Simulation summary

With TASK on r2SCAN geometries, we obtain for BN in the cubic F-43m structure with 6.25% of the N atoms replaced by C (5.3×10²¹ cm⁻³) (periodic neutral impurities, r2SCAN lattice of the undoped host, spin-orbit coupling neglected) (remark: not checked against measurements; the mass is rough, as the band is strongly mixed) a zone-folding-corrected Fermi velocity ratio v_F(doped)/v_F(undoped band) of 0.97.

Calculations on an adlayer of Me-amd on Co/Si-terminated CoSi2(110) (1.62 nm² cell, Me-amd: N,N'-dimethylacetamidinate) with rev-vdW-DF2 yield an eΦ at an adsorbate coverage of 2.5 per nm² of 2.67 eV, an average net Bader charge on each adsorbate at 2.5 nm^-2 of -0.73 e, an eΦ at an adsorbate coverage of 3.1 per nm² of 2.47 eV, an average net Bader charge on each adsorbate at 3.1 nm^-2 of -0.75 e, an eΦ at an adsorbate coverage of 3.7 per nm² of 2.23 eV and an average net Bader charge on each adsorbate at 3.7 nm^-2 of -0.75 e.